Formula & Space group & Case & Method & Near-Fermi-level density of states (DOS, window half-width ≈ 0.4 eV) [states/eV per atom] & Energy difference ΔE with respect to the unstrained lattice [meV per atom] & Shear component of the stress tensor [GPa] \\
\hline
Zr8LiPdAg2 & I4/mmm & +4.5% shear strain between [100] and [001] & DFT-HSE06 & 0.477 & 7.533 & 2.640 \\